We ran HISS on N_O near the a-HfO$_2$/a-In$_3$GaZn$_2$O$_8$ interface (distance to interface 1 = 0.5 Å, in a-In$_3$GaZn$_2$O$_8$, nearest neighbors 1 × Ga, 1 × Hf, 1 × Zn) (remark: one site in one model; a metastable level in HSE06; includes a wider rearrangement of the stack; not converged with the cell's size; its depth differs with its charge; the same calculation in HSE06 missed its lab check) and found that its transition level above valence band of amorphous In3GaZn2O8 (+4/+3) is 1.89 eV.

When an O vacancy with added S near the interface of amorphous Al2O3 on amorphous In3GaZn2O8 (0.4 Å into the amorphous In3GaZn2O8 from interface 1) is calculated with TASK (remark: one site in one model; a metastable level in HSE06; the glass itself may hold the carrier; the passivant doesn't stay bonded at the defect; includes a wider rearrangement of the stack; an unsure charge correction; its depth differs with its charge; the same calculation in HSE06 missed its lab check), the transition level above valence band of amorphous In3GaZn2O8 (+6/+5) is 1.20 eV and the transition level above valence band of amorphous In3GaZn2O8 (+5/+4) is 1.25 eV.